First-principles data

According to r²SCAN+rVV10, hexafluoroacetylacetone (enol) adsorbed on fluorinated bixbyite In2O3(111), with 3.4 bridging F per nm² (coverage 0.56 per nm², intact) (remark: at best metastable, as a reacted form is lower in r2SCAN+rVV10; a bond of the surface opens) has a shortest interfacial C-In bond, adsorbate C to substrate In of 2.33 angstrom, a shortest interfacial O-In bond, adsorbate O to substrate In of 2.23 angstrom, a shortest interfacial C-O bond, adsorbate C to substrate O of 1.40 angstrom, a largest change in d(C–C) from the free to the adsorbed molecule of 0.150 angstrom, a largest Δd(C-O) on adsorption of 0.112 angstrom and a largest Δd(C-F) on adsorption of 0.021 angstrom.